First-principles data

Y2SiTe (No. 166) | HSE06 hybrid DFT | crystal density: 5.07 g/cm^3 | decomposition energy ΔE_d (compound minus competing phases): 16 meV atom⁻¹
Y3As2Te (No. 164) | the Boltzmann equation for a metal (r²SCAN, scaled by Ziman's formula, with PBEsol's spin-orbit correction) | Ziman resistivity ρ_e-ph at T = 77 K (r²SCAN plus SOC correction, if any): 3.02 micro-ohm cm
Ta3FeRu2 (No. 65) | r2SCAN meta-GGA | crystal density: 14.43 g/cm^3 | decomposition energy ΔE_d (compound minus competing phases): 20 meV atom⁻¹ | cohesive energy of the solid: 7.16 eV atom⁻¹ | DOS at E_F: 0.47 per eV per atom
antifluorite beryllium carbide | AMSET without the carriers' screening of phonons (r²SCAN's bands fitted to HSE06's, with spin-orbit coupling) | electron mobility at 300 K (AMSET): 2268 cm²/Vs | (S²σ)_max (n-type, T = 300 K, AMSET): 34.9 μW/(cm K²) | S (AMSET, n_e = 10¹⁹ cm⁻³, T = 300 K): -236 μV/K | ZT at optimal n-type doping (T = 300 K, assumed κ_L): 0.91 | μ_e (AMSET, 300 K, second-best axis): 2268 cm²/Vs | inverse electron lifetime due to polar phonons in the impurity-free crystal at 300 K: 1.9 per ps
GdRu3B2 (P6/mmm) | DFT-LDA | reflectance at a wavelength of 58.4 nm from time-dependent density functional theory: 16.3 % | reflectance at a wavelength of 30.4 nm from time-dependent density functional theory: 1.04 % | absorption length at 58.4 nm (TDDFT): 6.2 nm | absorption length at 30.4 nm (TDDFT): 18.8 nm
TiPtZn2 (No. 216) | r2SCAN meta-GGA | bandwidth of hyperbolic dispersion: 0.00 eV | CIE 1976 a,b chroma: 8 | CIE L*: 76 | a*: 3 | CIE 1976 colour parameter b*: 7 | lowest of the three principal plasma energies: 2.24 eV
potassium trifluoromethoxide (No. 14) | HSE06+D3 | formation enthalpy: -2.13 eV atom⁻¹
ScCoAl (Amm2) | r²SCAN, with independent particles | optical constant k of the film at 365 nm: 2.44 | thin-film refractive index (n) at λ = 365 nm: 1.96
SrSiN2 (P21/c) | r²SCAN+rVV10 | magnetization M: 0.00 μ_B/atom
chalcopyrite cadmium silicon arsenide (No. 122) | Boltzmann equation in the hybrid HSE06 | κ_C/(κ_P + κ_C) at 300 K (phonon BTE, HSE06): 1.35 % | ratio of maximum to minimum directional lattice thermal conductivity at 300 K from the Boltzmann transport equation with HSE06: 1.10 | HSE06 Boltzmann-transport lattice thermal conductivity κ_l along the poorest-conducting direction at 300 K: 7.93 W m-1 K-1 | HSE06 average phonon linewidth-to-frequency ratio at 300 K: 0.9 % | HSE06-BTE ⟨κ_l⟩ at 300 K: 8.45 W m-1 K-1
CuMn3Br8 (No. 12) | r²SCAN+U+rVV10 | formation enthalpy: -1.03 eV atom⁻¹
chalcopyrite cadmium germanium phosphide (No. 122) | derived from AMSET without the carriers' screening of phonons (r²SCAN's bands fitted to HSE06's, with spin-orbit coupling), and from the phonons' Boltzmann equation (r²SCAN) | peak p-type ZT at 900 K with the lattice thermal conductivity scaled from 300 K: 0.6